Simulation summary

zincblende GeSi (F-43m, no. 216), Pd_Ge, ordered model, neutral
functional: r2SCAN
remark: rough, as its electronic state depends on the k-points; rough, as an atom is too loosely held to be harmonic
minimum principal value of the onsite force-constant tensor Φii of the palladium atom: 9.9 eV/Å²
middle eigenvalue of the on-site force-constant matrix of Pd: 10.1 eV/Å²
on-site IFC of Pd (stiffest axis): 15.9 eV/Å²